* rhombohedral Bi2 Cs2 Pb1 Te5 (R3m): r²SCAN+rVV10 total magnetic moment per atom 0.00 μ_B/atom
* ScTiB4 (P6/mmm): r²SCAN total magnetic moment per atom 0.00 μ_B/atom
* La6CuZn (P4/mmm): r²SCAN total magnetic moment per atom 0.00 μ_B/atom
* lautite (CuAsS): HSE06+D3 total magnetic moment per atom 0.00 μ_B/atom
* orthorhombic B1 P1 Se4 (I222): rev-vdW-DF2 total magnetic moment per atom 0.00 μ_B/atom
* rhombohedral Cd4 K1 P3 (R-3m): r²SCAN total magnetic moment per atom 0.00 μ_B/atom
* Sc4Zr4Pt7Cu (P4/mmm): PBEsol total magnetic moment per atom 0.00 μ_B/atom
* orthorhombic Cs1 Ga1 O6 Si2 (C2221): r²SCAN total magnetic moment per atom 0.00 μ_B/atom
* Na2SiN2 (Pbcn): r²SCAN total magnetic moment per atom 0.00 μ_B/atom
* CsSn(CO3)F (P-6m2): r²SCAN total magnetic moment per atom 0.00 μ_B/atom
* tetragonal As1 Cu2 K1 S4 (I-42m): r²SCAN total magnetic moment per atom 0.00 μ_B/atom
* triclinic Mn1 O3 V1 (P-1): r²SCAN+U total magnetic moment per atom 0.00 μ_B/atom
* rhombohedral OsB2 (osmium diboride) (R-3m): r²SCAN total magnetic moment per atom 0.00 μ_B/atom
* cubic Cd2 Ge1 Li1 (Fm-3m): r²SCAN total magnetic moment per atom 0.00 μ_B/atom
* elpasolite Cs2NaScF6: r²SCAN+rVV10 total magnetic moment per atom 0.00 μ_B/atom
* CaCd2P2 (P-3m1): r²SCAN total magnetic moment per atom 0.00 μ_B/atom